DFT results

α-cristobalite SiO2(101) with 4.9 single silanols per nm², reaction O-MoOCl3* + H → O-MoOCl2* + HCl (ligand's removal by a hydrogen atom; following O-H* + MoOCl4 → O-MoOCl3* + HCl; the grafted Mo is bonded to one O of the surface), 1.63 nm² cell by ωB97M-V//r2SCAN+rVV10 (remark: not checked against measurements) → E(separated products) − E(separated reactants) -2.75 eV
the reaction cyclo[C(CH2CH3)(O)CHCHCHCH]* → CH3CH2C(O)CHCHCHCH* on Rh(111) by RPBE//rev-vdW-DF2 (remark: not checked against measurements) → ΔE$_{rxn}$ (species adsorbed separately) -0.28 eV
Al(C$_{2}$H$_{5}$)$_{3}$I + TaI$_{4}$ → Al(C$_{2}$H$_{5}$)$_{2}$I + Ta(C$_{2}$H$_{5}$)I$_{4}$ reaction with all species adsorbed on Al-terminated Al$_{3}$Ta(110) by RPBE//rev-vdW-DF2 (remark: this method puts whole depositions too far uphill) → ΔE$_{rxn}$ (species adsorbed separately) 0.88 eV
scission of surface-bound Sc(CH$_{3}$)Cl$_{2}$ into surface-bound ScCl$_{2}$ and CH$_{3}$ on the Al/Sc termination of Al$_{3}$Sc(111) by rev-vdW-DF2 (remark: this method puts whole depositions too far uphill) → ΔE$_{rxn}$ (species adsorbed separately) 0.07 eV